{"compound": "cubic yttrium(III) oxide", "space_group": "Ia-3, no. 206", "system": "complex of a Zr dopant on an Y site and a Zr dopant on an Y site, charge -1, spin 1/2, on the Y site with 6 O at a mean 2.28 Å and the Y site with 6 O at a mean 2.28 Å, about C1 symmetry, nucleus: O with 2 Zr at 2.16 to 2.33 Å and 2 Y at 2.27 to 2.30 Å, 2.16 Å from the atom with the most spin", "method": "PBEsol on HSE06 geometries", "isotropic ¹⁷O hyperfine coupling a [MHz]": -5.16, "axial ¹⁷O hyperfine coupling b (A∥ = a + 2b) [MHz]": -2.86, "quadrupole coupling eQVzz/h of ¹⁷O [MHz]": -0.81, "net spin on the atom (in its Voronoi cell) [electrons]": 0.050}